Computed values

Fr2Li3I2Br3 (C2/m, No. 12) / r2SCAN+D3(BJ)-ATM (remark: doubtful: the cell and its end members may not have kept one structure) / excess enthalpy over a mechanical mixture of C2/m Fr2Li3I5 and C2/m Fr2Li3Br5: 2.433 meV per atom